Formula & Space group & Case & Theory & Remark & Result & lab value \\
\hline
Hf3TiO8 & #42 & - & DFT-r2SCAN & - & theoretical smallest direct gap 4.00 eV & - \\
TiTaSi4 & Amm2 & spin-orbit: if heavy & Eliashberg theory (on r2SCAN's linear response, with PBEsol's spin-orbit correction) & - & isotropic Eliashberg Tc 2.2 K; superconducting transition temperature from anisotropic Eliashberg theory in r2SCAN, including any correction for spin-orbit coupling 2.6 K; λ 0.52; logarithmic average phonon frequency ω_log in r2SCAN, including any spin-orbit correction 24.6 meV; Sommerfeld constant from r2SCAN with any spin-orbit coupling correction included 9.19 mJ/(mol K²); r2SCAN London penetration depth λL in the clean limit, including any SOC correction 59 nm & - \\
Ba6Rh2Ag & P-31m & - & DFT-r2SCAN & the magnetic order is undecided & maximum on-site magnetic moment 0.01 Bohr magnetons; saturation magnetisation μ_0M_s 0.01 T; abs((N_↑ − N_↓)/(N_↑ + N_↓)) at EF 30 % & - \\
Cu2SnSe2S & #9 & temperature: 300 & DFT-r2SCAN & - & four-phonon scattering fraction for heat-carrying modes at 300 K from the Boltzmann transport equation with r2SCAN 17.5 %; thermal-conductivity-weighted median phonon mean free path at 300 K from r2SCAN BTE calculations 248.1 nm & - \\
GaAl7N8 & #8 & - & DFT-r2SCAN & - & density ρ 3.65 g cm⁻³; signed distance to the hull of all other phases (positive above) 3 meV/atom; cohesive energy per atom 5.65 eV/atom & - \\
YbIn3 & Pm-3m & - & DFT-r2SCAN & - & bulk elastic modulus 52 GPa & - \\
Na2NdP5O15 (0 0 1) & #9 & - & DFT-r2SCAN & - & γ_surf 0.63 J m-2 & - \\
Pt5Cu2Ge & #55 & - & r2SCAN, with independent particles & - & imaginary refractive index k of the film at 248 nm 1.91; 248 nm refractive index (RI) of the film 1.81 & - \\
BaCr2O4 & #59 & - & DFT-r2SCAN & - & net magnetization 0.00 μB per atom & - \\
BiMoSbO6 & C2 & - & Meep, on r2SCAN with the gap of HSE06 & - & wire-grid ER (248 nm) 14.8 dB; WGP transmittance T at λ = 248 nm 56 % & - \\
B2 ZrZn (1 1 1) & - & - & DFT-r2SCAN & - & γ_surf 1.94 J m-2 & - \\
MnTi4(PO4)6 & R-3 & - & r2SCAN+U & the magnetic order is undecided & maximum on-site magnetic moment 4.37 Bohr magnetons; saturation magnetisation μ_0M_s 0.13 T; energetic preference for ferromagnetism over the lowest-lying alternative ordering 0.0 meV per magnetic atom & - \\
KAu3Cd2 (0 1 1) & #63 & - & DFT-r2SCAN & - & γ_surf 0.60 J m-2 & - \\
Dy6Ni2Si & #71 & - & r2SCAN, for the best-conducting or the mean polarisation & above a zero of ε1 at 0.57 eV that is too damped to count & lowest plasmon energy for the most conductive or the average polarisation 13.54 eV & - \\
Y3AgN (1 1 2) & #74 & - & DFT-r2SCAN & - & γ_surf 1.29 J m-2 & - \\
Ba2S3 & I41md & - & DD-RSH-CAM with spin-orbit coupling & - & theoretical energy band gap 3.28 eV & - \\
V(PO4)F (vanadium fluorophosphate) & #15 & - & r2SCAN+rVV10 & - & formation energy from the elements -2.65 eV/atom & - \\
KInTe2 & I4/mcm & - & AMSET without the carriers' screening of phonons (r2SCAN's bands fitted to HSE06's, with spin-orbit coupling) & - & electron mobility at 600 K (AMSET) 37 cm² V⁻¹ s⁻¹; maximum n-type power factor at 600 K (AMSET) 7.9 μW/(cm K²); thermoelectric power from AMSET for 10¹⁹ electrons/cm³ at 600 K -273 uV/K; maximum n-type thermoelectric figure of merit at 600 K for an assumed κL 0.31; electron drift mobility along the second-best axis at T = 600 K from AMSET 33 cm² V⁻¹ s⁻¹; polar optical phonon scattering rate of electrons in the pure crystal at 600 K 143.7 per ps & - \\
CaOs2Al10 & Cmcm & - & DFT-r2SCAN & - & degree of current spin polarization (negative when minority-spin dominated) 0.00 %; lowest intraband plasma frequency over all polarization directions 1.97 eV; maximum plasma frequency over all directions 2.31 eV; ρ0λ 35.6 10⁻¹⁶ Ω m²; resistivity–mean free path product along the most favorable axis 32.7 10⁻¹⁶ Ω m²; resistivity times electron mean free path along the axis where the product is largest 41.5 10⁻¹⁶ Ω m² & - \\
zinc-blende ZnTe & - & temperature: 300 & Boltzmann equation in the hybrid HSE06 & - & orientationally averaged κph at T = 300 K from the BTE with HSE06 force constants 17.26 W/(m·K); lowest directional lattice thermal conductivity at 300 K from the Boltzmann transport equation with HSE06 17.26 W/(m·K); ratio of maximum to minimum directional lattice thermal conductivity at 300 K from the Boltzmann transport equation with HSE06 1.00; mean relative phonon linewidth at 300 K (BTE, HSE06) 0.99 % & thermal conductivity = 0.18 W/(cm K) (300 K, lattice part) \\
HfZr4C5 & #87 & - & DFT-r2SCAN & - & density ρ 7.73 g cm⁻³; signed distance to the hull of all other phases (positive above) 2 meV/atom; cohesive energy per atom 7.74 eV/atom; D(EF) 0.13 per eV per atom & - \\
HfNbInC & #164 & - & Eliashberg theory (on r2SCAN's linear response, with PBEsol's spin-orbit correction) & - & Sommerfeld constant from r2SCAN with any spin-orbit coupling correction included 2.65 mJ/(mol K²); superconducting transition temperature from anisotropic Eliashberg theory in r2SCAN, including any correction for spin-orbit coupling 0.0 K; λ 0.22; isotropic Eliashberg Tc 0.0 K; λ⟨ω²⟩ (r2SCAN, with any SOC correction) 206 meV²; logarithmic average phonon frequency ω_log in r2SCAN, including any spin-orbit correction 20.6 meV & - \\
In2SbP & R3m & - & DFT-r2SCAN & - & theoretical energy band gap 0.00 eV & - \\
In2GeS & #115 & start: HSE06 & G0W0 from HSE06 with spin-orbit coupling & - & classification margin from one-shot GW 0.57 eV; signed inversion gap at the G0W0 level (negative when bands are inverted) 0.57 eV & - \\
Ni3(AsO4)2 (nickel orthoarsenate) & #64 & - & r2SCAN+U & - & mean free path at which the normalized cumulative κph reaches 0.5 at 300 K in r²SCAN+U BTE calculations 80.1 nm; four-phonon contribution to the total scattering rate of heat-carrying phonons at 300 K (BTE, r2SCAN+U) 2.8 %; r2SCAN+U lattice thermal conductivity at 300 K for a grain size of 50 nm, normalized to the bulk value 42 % & - \\
SrPdIn2 (1 1 2) & #63 & - & DFT-r2SCAN & - & work function φ 3.54 eV & - \\
CrPt5 (1 5 1) & #65 & - & DFT-r2SCAN & - & work function φ 5.32 eV & - \\
CaFe2O4 & Pnma & (302) surface & DFT-r2SCAN & - & γ_surf 1.27 J m-2 & - \\
SiTe (silicon monotelluride) & #36 & - & an optimally tuned hybrid with spin-orbit coupling & - & theoretical energy band gap 1.04 eV & SiTe (amorphous): optical gap = 1.24 eV (mobility edge to mobility edge transition, pump-probe reflectivity) \\
RbMg4As2P & P4/mmm & (001) surface & r2SCAN+rVV10 & - & γ_surf 0.35 J m-2 & - \\
Zn2Te3O8 & C2/c & - & HSE06, on the structure from r2SCAN, of the electrons alone, at long wavelengths & - & optical birefringence from the HSE06 hybrid functional 0.239; refractive index from the HSE06 hybrid functional 1.962 & - \\
YTiNbO6 & #14 & - & DFT-HSE06 & - & theoretical energy band gap 5.05 eV & - \\